Calculated properties

Task: estimate the HSE06-D3(BJ)//r2SCAN+rVV10 result for the reaction [C3H4F3S]* + HfCl4 → Cl* + [C3H4F3S]HfCl3 at a full inhibitor layer of CF3C2H4SH (bound by CF3C2H4SH + OH* → C3H4SF3* + H2O; 3.3 per nm²), less one molecule per cell, on OH-terminated amorphous HfO$_2$ (6.7 OH nm⁻²) (cell footprint 1.19 nm²) (remark: not checked against measurements; in the adsorbed product the ligand only bridges to the surface; one patch of a glass that a learned potential made).
Answer: reaction energy with the products still adsorbed, referenced to the separated reactants -0.67 eV

Task: estimate the HSE06-D3(BJ)//r2SCAN+rVV10 result for the reaction O-H* + MoO2Cl2 → O-MoO2Cl* + HCl at a full inhibitor layer of (dimethylamino)dimethyl(octyl)silane (bound by SiMe2(nOct)(NMe2) + H* → SiC10H23* + C2H7N; 2.8 per nm²) on OH-terminated amorphous SiO$_2$ (4.1 OH nm⁻²) (cell footprint 1.45 nm²) (remark: not checked against measurements; one patch of a glass that a learned potential made; the slab has a lower form).
Answer: reaction energy with the products still adsorbed, referenced to the separated reactants 0.96 eV

Task: estimate the HSE06-D3(BJ)//r2SCAN+rVV10 result for the reaction N-H* + MoO2Cl2 → N-MoO2Cl* + HCl on Si(100)-(2×1), with one NH2 and one H on each dimer, and every NH2 on the same side of the row (1.18 nm² cell) (remark: not checked against measurements).
Answer: ΔE, separated reactants → separated products -0.22 eV

Task: estimate the r2SCAN+rVV10 result for the reaction CH3S* + H2O → MeSH + OH* at a full inhibitor layer of methanethiol (bound by MeSH → CH3S* + ½ H2; 8.1 per nm²) on clean W(110) (cell footprint 1.48 nm²) (remark: this method missed its lab check on layers' densities and losses; other bonds change too; the gaseous product is hardly bound there).
Answer: reaction energy with the products still adsorbed, referenced to the separated reactants 1.04 eV

Task: estimate the r2SCAN+rVV10 result for the reaction Ta(NtBu)(NMe2)3 → Ta(NtBu)(NMe2)2* + NMe2* (Ta(NtBu)(NMe2)3 = (tert-butylimido)tris(dimethylamido)tantalum) at a full inhibitor layer of aniline (bound by aniline → C6H6N* + ½ H2; 2.6 per nm²), less one molecule per cell, on clean Mo(110) (cell footprint 1.54 nm²) (remark: not checked against measurements).
Answer: reaction energy with the products still adsorbed, referenced to the separated reactants -1.50 eV

Task: estimate the RPBE//r2SCAN+rVV10 result for the reaction Ru(dmbd)(CO)3 → Ru(dmbd)(CO)2* + CO (Ru(dmbd)(CO)3 = tricarbonyl(2,3-dimethylbutadiene)ruthenium) on TiN(111) with θ(O) = 1 at the next N sites and θ(H) = 1/3 on top of the O (cell footprint 0.93 nm²) (remark: not checked against measurements).
Answer: ΔE, separated reactants → separated products 2.66 eV

Q: What does r2SCAN+rVV10 give for the reaction [C2H5O]* + HfCl4 → Cl* + [C2H5O]HfCl3 at a full inhibitor layer of ethanol (bound by EtOH + OH* → C2H5O* + H2O; 3.4 per nm²), less one molecule per cell, on model native oxide of Mo: a-MoO$_3$, 4.1 OH nm⁻² (cell footprint 1.46 nm²) (remark: not checked against measurements; in the adsorbed product the ligand only bridges to the surface; one patch of a glass that a learned potential made; other bonds change too)?
A: The reaction energy with the products still adsorbed, referenced to the separated reactants is -1.72 eV.

Task: estimate the r2SCAN+rVV10 result for the reaction CoCp(CO)2 → Co(CO)2* + C5H5* (CoCp(CO)2 = dicarbonyl(cyclopentadienyl)cobalt) at a full inhibitor layer of (dimethylamino)trimethylsilane (bound by SiMe3(NMe2) → SiC5H14N* + ½ H2; 2.0 per nm²) on clean Co(0001) (cell footprint 1.47 nm²) (remark: not checked against measurements; other bonds change too; the inhibitors move aside, over an unknown barrier).
Answer: reaction energy with the products still adsorbed, referenced to the separated reactants -0.95 eV

Q: What does rev-vdW-DF2//r2SCAN+rVV10 give for the reaction O-H* + Ru(tmm)(CO)3 → O-Ru(CO)3(tmm·H)* (Ru(tmm)(CO)3 = tricarbonyl(trimethylenemethane)ruthenium) at a full inhibitor layer of butanethiol (bound by BuSH + OH* → C4H9S* + H2O; 5.7 per nm²), less one molecule per cell, on wurtzite CoO(0001) with 5.7 bridging OH per nm² (a model of cobalt's native oxide) (1.40 nm² cell) (remark: not checked against measurements; other bonds change too; this method nearly closes the oxide's gap)?
A: The reaction energy with the products still adsorbed, referenced to the separated reactants is 1.37 eV.

Q: What does RPBE//r2SCAN+rVV10 give for the reaction pyridine → C5H4N* + H* (by C-H scission, with the H going to the surface's N) on uncovered cubic TaN(100) in a distorted form (cell footprint 1.54 nm²) (remark: not checked against measurements; a structure isn't fully relaxed; its electronic state is in doubt; the ideal slab's distortion is peculiar to this cell)?
A: The energy change from isolated reactants to adsorbed products, surface annealed is -0.21 eV.

Q: What does r2SCAN+rVV10 give for the reaction Si-H* + RuCp2 → Si-Ru(C5H5)* + CpH (RuCp2 = bis(cyclopentadienyl)ruthenium) on β-Si$_3$N$_4$(0001) surface terminated with 6.0 Si-H and 6.0 NH groups per nm² (cell footprint 1.50 nm²) (remark: not checked against measurements)?
A: The reaction energy with the products still adsorbed, referenced to the separated reactants is 1.52 eV, the ΔE, separated reactants → separated products is 2.04 eV and the desorption energy E$_{des}$ of the gas-phase product is 0.52 eV.

Task: estimate the r2SCAN+rVV10 result for the reaction Ru(CO)3(dmbd·H)* + H2 → RuH(CO)3* + dmbd·H2 on amorphous WO3 with 4.1 OH per nm² (a model of tungsten's native oxide), carrying the product of O-H* + Ru(dmbd)(CO)3 → O-Ru(CO)3(dmbd·H)* (cell footprint 1.46 nm²) (remark: not checked against measurements; one patch of a glass that a learned potential made; the gaseous product is hardly bound there).
Answer: reaction energy with the products still adsorbed, referenced to the separated reactants 0.36 eV

Task: estimate the rev-vdW-DF2//r2SCAN+rVV10 result for the reaction RuO4 → RuO4* (between the inhibitors) at a full inhibitor layer of 1-octanethiol (bound by OctSH → C8H17S* + ½ H2; 5.7 per nm²) on clean Ru(0001) (cell footprint 1.57 nm²) (remark: not checked against measurements; the inhibitors move aside, over an unknown barrier).
Answer: reaction energy with the products still adsorbed, referenced to the separated reactants -1.76 eV

Q: What does ωB97M-V//r2SCAN+rVV10 give for the reaction [C6H6N]* + GaCl3 → Cl* + [C6H6N]GaCl2 at a full inhibitor layer of aniline (bound by aniline + OH* → C6H6N* + H2O; 4.5 per nm²), less one molecule per cell, on OH-terminated amorphous Al$_2$O$_3$ (7.2 OH nm⁻²) (cell footprint 1.11 nm²) (remark: not checked against measurements; one patch of a glass that a learned potential made; the slab has a lower form)?
A: The ΔE, separated reactants → separated products is 0.35 eV.

Q: What does rev-vdW-DF2//r2SCAN+rVV10 give for the reaction [C6H6N]* + HfCp2Me2 → Me* + [C6H6N]Hf(C5H5)2Me (HfCp2Me2 = bis(cyclopentadienyl)dimethylhafnium) at a full inhibitor layer of aniline (bound by aniline → C6H6N* + ½ H2; 5.4 per nm²), less one molecule per cell, on clean Cu(111) (cell footprint 1.48 nm²) (remark: not checked against measurements; a surface atom is drawn up, over an unknown barrier)?
A: The reaction energy with the products still adsorbed, referenced to the separated reactants is 0.25 eV and the ΔE, separated reactants → separated products is 1.34 eV.